Task: estimate the PBEsol result for L21 Ni₂TiIn.
Answer: density 8.46 g/cm³, energy above competing phases 24 meV/atom and states at Fermi level 0.91 per eV per atom

Q: What does r2SCAN give for monoclinic Ge24 Pd1 Sc4 V23 [C2]?
A: The density is 6.75 g/cm³, the energy above competing phases is 21 meV/atom, the cohesive energy is 4.70 eV/atom and the states at Fermi level is 0.32 per eV per atom.

Q: What does r2SCAN give for monoclinic In2 La1 Ni2 [C2/m]?
A: The density is 7.85 g/cm³, the energy above competing phases is -8 meV/atom, the cohesive energy is 4.05 eV/atom and the states at Fermi level is 0.56 per eV per atom.

Q: What does HSEsol give for monoclinic Bi7 Cu16 O32 Ta1 [C2]?
A: The density is 8.51 g/cm³ and the energy above competing phases is 63 meV/atom.